Simulation summary

| compound | case | functional | remark | result |
|---|---|---|---|---|
| Si(100)-(2×1), with one H on each dimer atom, carrying the product of Si-H* + RuCpEt(CO)2 → Si-RuEt(CO)2* + CpH | reaction RuEt(CO)2* + H2 → RuH(CO)2* + C2H6 (with further changes of bonds), A = 1.18 nm² per cell | r²SCAN+rVV10 | not checked against measurements; a lower path may exist; includes a rearrangement of the surface | energy barrier with respect to the adsorbed state 0.74 eV |
| clean (010)-oriented NiSi surface (Pnma convention, b shorter than a and c) | surface Si atom (bonded to 4 Ni and Si, and to Si of the adsorbate; 0.1 Å above the adsorbate-free surface's top heavy atom) beside intact adsorbed SiH3Cl, at a coverage of 0.89/nm² | r²SCAN ΔSCF on r²SCAN+rVV10 geometries | its lab check passed, but had no case like this; the thin slab distorts; the surface is metastable, as it has a lower form; partly dissociated, with a bond stretched by over 18%; at best metastable, as a reacted form is lower | Fermi-referenced Si 2p3/2 XPS binding energy calibrated to a single measured peak 99.11 eV; binding energy offset of the silicon 2p3/2 photoemission peak from the substrate's own peak -0.46 eV; Si 2p3/2 initial-state shift vs. the substrate line -0.47 eV; core-hole screening contribution to the Si 2p3/2 BE shift relative to the substrate signal 0.01 eV |